Computed values

## Ba$_{3}$CaZn$_{4}$ (No. 123)
r2SCAN meta-GGA results
wavelength (dip in reflectance): 630 nm
reflectance (dip in reflectance): 55 %

## SrY$_{5}$Se$_{6}$ (No. 12)
r2SCAN+rVV10 results
wavelength (dip in reflectance): 420 nm
reflectance (dip in reflectance): 6 %